With DFT (r2SCAN), we obtain for SmScSi (No. 139) a V_zz at the Sc nucleus of 1.65 ×10²¹ V/m², a η_Q(Sc) of 0.97, an abs(C_Q) for Sc of 8.79 MHz, a max. NQR freq. (Sc) of 1.69 MHz, a V_zz at the Si nucleus of -0.35 ×10²¹ V/m² and a η_Q(Si) of 0.00.
With DFT (r2SCAN), we obtain for Y2NbNi9 (P4/mmm) a V_zz at the Y nucleus of -0.76 ×10²¹ V/m², a η_Q(Y) of 0.00, a V_zz at the Nb nucleus of -0.88 ×10²¹ V/m², a η_Q(Nb) of 0.00, an abs(C_Q) for Nb of 6.84 MHz and a max. NQR freq. (Nb) of 1.14 MHz.